According to r2SCAN+rVV10, Mo3ReSe4Te4 (Pm, no. 6) has a lattice parameter along the a axis of 5.969 angstrom, a b of 3.383 angstrom, a c-axis length of 13.69 angstrom, a crystal density of 7.812 g/cm^3, an avg. NN distance rNN of 2.592 angstrom and a conventional unit-cell parameter β of 90.02 °.
According to DFT-HSE06, Au4Ag3CdIn (P-1, no. 2) (P-1 order with 100% unlike pairs) (remark: doubtful: it includes the strain energy of another functional's geometry) has a formation energy per atom of -0.13 eV/atom.
According to r2SCAN+D3(BJ), VW3S4Te4 (Pm, no. 6) has a cell volume per atom of 21.8 Å^3/atom.
According to DFT-r2SCAN, L12 Pt3Ag (+1% uniaxial strain along [110], other dimensions held) has an avg. NN distance rNN of 2.809 angstrom, a minimum first-shell distance around Ag of 2.809 angstrom and a maximum distance from Ag to its first-shell neighbors of 2.837 angstrom.
According to PBEsol+DMFT, niobium tetratelluride (NbTe4) (P4/mcc, no. 124) (-1.5% biaxial strain in the (100) plane) has a largest long-lived d-shell local moment in the paramagnetic state of 0.117 μ_B, a maximum equal-time d-shell moment of 1.738 μ_B and a quasiparticle mass enhancement of 1.053.
According to HISS, PdNi3 (C2/m, no. 12) (no spin) has a density of electronic states g(E) within roughly 0.2 eV on either side of the Fermi level of 0.639 states/eV per atom and a Fermi velocity averaged over the Fermi surface of 4.034 10⁵ m/s.
At the vdW-DF3-opt1 level, CuAgAl2Te4 (P1, no. 1) (remark: doubtful: it includes the strain energy of another functional's geometry) shows an energy relative to the ordered I-4 structure of 47.16 meV atom⁻¹.
According to DFT (LDA), AlInGa2PSb3 (P1) (P1 order with 50% unlike pairs) has a theoretical energy band gap of 0.00 eV.